## CsKSc2O4 (space group Pm)
r²SCAN results
magnetic moment: 0.00 μ_B/atom

## ZnNi(CN)$_{4}$ (space group Cccm), without spin polarization
r²SCAN results
calculated direct gap E$_{g}$^dir: 2.58 eV